DFT results

compound & case & functional & remark & result \\
\hline
non-crystalline In–Ga–Zn oxide with [In]:[Ga]:[Zn] = 5:1:6 & O atom (neighbours In at 2.11 Å (which has 5 O), In at 2.17 Å (5 O), In at 2.20 Å (5 O); 2.7 Å from the defect) at interstitial H (charge -1; as H on metal; nearest metals Zn at 1.7 Å, In at 2.0 Å, In at 2.8 Å, In at 3.0 Å and Zn at 3.1 Å) & LAK ΔSCF on r2SCAN geometries & not checked against measurements; a learned potential made the glass; usually not the lowest form at this charge; without the cell's charged background, about 0.2 eV higher per unit of positive charge & core-level O 1s binding-energy shift (relative to its element's mean in the defect-free film) -0.79 eV \\
(101) surface of α-cristobalite SiO2 with a single-silanol density of 4.9 nm⁻² & O atom (bonded to O and Si of the surface) of reacted atomic O (turned into HO2 (with OH from the slab, on Si)), coverage 0.61 per nm² & r2SCAN ΔSCF on r2SCAN+rVV10 geometries & not checked against measurements; other products may be lower; less sure, as electrons probably drifted into a level that the hole pulls down & core-level O 1s binding-energy shift (relative to O bonded to 2 H in gaseous H2O) -0.67 eV; final-state (screening) part of the O 1s shift (relative to O bonded to 2 H in gaseous H2O) -2.48 eV \\